Simulation summary

Within r2SCAN+rVV10, C₅H₇ON₃S·3H₂O (space group P1̄) is found to have an incompressibility of 16 GPa.
Within r2SCAN, Zr₃₀AlSn₁₈Si₅ (space group R3̄m) is found to have an atomic volume of 21.3 Å³/atom.
The (0001) facet of ScNi₃Ga₂ (space group P6₃/mmc) was studied in r2SCAN, where its r2SCAN energy change on adsorption of NH₃ without dissociation equals -0.75 eV.
YTi₄N₅ (space group R3̄m) was studied in r2SCAN, where its incompressibility equals 263 GPa.
The (011) surface of YbAu3 (space group Pmmn) was studied in r2SCAN+rVV10, where its work function Φ equals 4.80 eV.
HfGa2-type TiAl₂ was studied in r2SCAN, where its energy cost of the most favourable interchange of two atoms of different species equals 2.04 eV.
tetragonal GdC₂ was studied in r2SCAN, where its site magnetic moment (max.) equals 6.93 μ_B, its saturation magnetic polarisation J_s equals 0.00 T, its spin polarization ratio at the Fermi energy (absolute value) equals 0.00 % and its min(E_non-FM) − E_FM equals -20 meV per magnetic atom.
Hf₃NiN (space group Cmcm) was studied in r2SCAN, where its density equals 13.06 g/cm³, its energy relative to competing phases equals -42 meV per atom, its cohesive energy equals 6.79 eV atom⁻¹ and its density of states at the Fermi level equals 0.41 per eV per atom.
Within HSE06, Bi₂SeS₂ (space group Pnma) is found to have a calculated minimum vertical gap between the valence and conduction bands of 1.61 eV and a calculated SOC-corrected band gap of 1.14 eV.
PaAs (space group Fm3̄m) was studied in r2SCAN, where its magnetization M equals 0.00 μB/atom.
Sr₂GdMoO₆ (space group P2₁/c) was studied in r2SCAN+U, where its density equals 6.14 g/cm³ and its energy relative to competing phases equals 10 meV per atom.
TlF (space group Pbcm) was studied in r2SCAN+rVV10, where its modulus of rigidity (G) equals 9 GPa and its elastic modulus equals 25 GPa.